DFT results

zinc-blende BAs, sulfur substituting for arsenic (SAs), charge +1 | DFT (PBEsol) | sulfur–boron distance for the 4 closest boron neighbors 2.01 Å | force constant k of the S–B stretch (4 nearest B atoms) 3.7 eV/Å²
bare monoclinic ZrO2(-111), reaction Zr* + 2 Ga(CH3)3(g) → [2 Ga in Zr's place, with 2 CH3 adsorbed]* + Zr(CH3)4(g) at a top Zr atom (originally bonded to 6 O), 1.33 nm² cell | rev-vdW-DF2//r²SCAN+rVV10 (remark: not checked against measurements) | conversion energy ΔE<sub>conv</sub> 3.51 eV